Within DFT (r2SCAN), Y₂Zn₃Ga₄Al (P4̄m2, #115) is found to have a shortest Zn–Ga distance of 2.38 Å, a shortest Ga–Al distance of 2.56 Å and a shortest Y–Zn distance of 3.13 Å.
RhTh₂Br₂ (R3̄m, #166) was studied in r2SCAN+rVV10, where its shortest Rh–Th distance equals 2.84 Å and its shortest Th–Br distance equals 3.15 Å.
Y₂CuGe₂O₈ (Cm, #8) was studied in DFT (r2SCAN), where its shortest Ge–O distance equals 1.75 Å, its shortest Cu–O distance equals 1.88 Å and its shortest Y–O distance equals 2.23 Å.
V8Ga (Fmmm) was studied in DFT (r2SCAN), where its nearest-neighbour spacing d(V–V) equals 2.50 Å and its shortest V–Ga distance equals 2.64 Å.
Within DFT (r2SCAN), Tl₂PbO₄ (Fd3̄m, #227) is found to have a shortest Tl–O distance of 2.30 Å and a shortest Pb–O distance of 2.37 Å.
NiGeTe4 (P2/m) was studied in r2SCAN+rVV10, where its shortest Ni–Te distance equals 2.58 Å and its shortest Ge–Te distance equals 2.78 Å.
Ba₂MgPd₃As₄ (P4̄m2, #115) was studied in DFT (r2SCAN), where its shortest Pd–As distance equals 2.55 Å, its shortest Mg–As distance equals 2.70 Å and its shortest Ba–As distance equals 3.42 Å.
Hf3NiRh2Ga3 (P-62m) was studied in DFT (r2SCAN), where its shortest Ni–Ga distance equals 2.48 Å, its shortest Rh–Ga distance equals 2.69 Å and its shortest Hf–Rh distance equals 2.75 Å.
Within r2SCAN+rVV10, Cs2MgGeBr6 (Fm-3m) is found to have a shortest Mg–Br distance of 2.67 Å, a shortest Ge–Br distance of 2.77 Å and a shortest Cs–Br distance of 3.84 Å.
Rb3In3RhO8 (R-3m) was studied in DFT (r2SCAN), where its shortest Rh–O distance equals 2.04 Å, its shortest In–O distance equals 2.18 Å and its shortest Rb–O distance equals 2.84 Å.
GeS (germanium monosulfide) (P3m1, #156) was studied in r2SCAN+rVV10, where its shortest Ge–S distance equals 2.41 Å.
Within DFT (r2SCAN), VMo₅Si₂ (P4̄m2, #115) is found to have a shortest V–Mo distance of 2.40 Å, a nearest-neighbour spacing d(Mo–Mo) of 2.43 Å and a shortest Mo–Si distance of 2.67 Å.
Within r2SCAN+rVV10, Y4RhSe2 (Cmcm) is found to have a shortest Y–Rh distance of 2.77 Å and a shortest Y–Se distance of 2.82 Å.
Within DFT (r2SCAN), Ti₂RhPd (P4/mmm, #123) is found to have a shortest Ti–Rh distance of 2.68 Å and a shortest Ti–Pd distance of 2.80 Å.
Within DFT (r2SCAN), Sr2Au3Al4Sb (P-4m2) is found to have a shortest Au–Al distance of 2.51 Å, a shortest Al–Sb distance of 2.75 Å and a shortest Sr–Al distance of 3.42 Å.
Within r2SCAN+rVV10, C₂H₅N₉Te (P2₁/c, #14) is found to have a shortest C–H distance of 1.09 Å, a nearest-neighbour spacing d(N–N) of 1.13 Å and a shortest N–Te distance of 2.09 Å.
Within DFT (r2SCAN), Sc3Zn3Al2 (Cmcm) is found to have a nearest-neighbour spacing d(Zn–Zn) of 2.43 Å, a shortest Zn–Al distance of 2.48 Å and a shortest Sc–Zn distance of 2.86 Å.
Within DFT (r2SCAN), Mg₃RhSn (Cmcm, #63) is found to have a shortest Rh–Sn distance of 2.62 Å and a shortest Mg–Rh distance of 2.71 Å.
Within r2SCAN+rVV10, C₂₀H₁₈CdN₈O₁₀ (P1̄, #2) is found to have a shortest Cd–O distance of 2.28 Å.
Within DFT (r2SCAN), Na2PbPa2O7 (Imm2) is found to have a shortest Pa–O distance of 2.04 Å, a shortest Na–O distance of 2.29 Å and a shortest Pb–O distance of 2.41 Å.
Na₃Sr₃AlP₄ (P6₃mc, #186) was studied in r2SCAN+rVV10, where its shortest Al–P distance equals 2.41 Å, its shortest Na–P distance equals 2.88 Å and its shortest Sr–P distance equals 3.10 Å.
Within DFT (r2SCAN), Dy3CuSnSe7 (P63) is found to have a shortest Cu–Se distance of 2.33 Å, a shortest Sn–Se distance of 2.53 Å and a shortest Dy–Se distance of 2.84 Å.
Cs₂ZrF₆ (cesium hexafluorozirconate) (P3̄m1, #164) was studied in DFT (r2SCAN), where its shortest Zr–F distance equals 2.02 Å and its shortest Cs–F distance equals 3.10 Å.
Within DFT (r2SCAN), Y3MgCu2 (P4/mmm) is found to have a shortest Y–Cu distance of 2.95 Å and a shortest Y–Mg distance of 3.39 Å.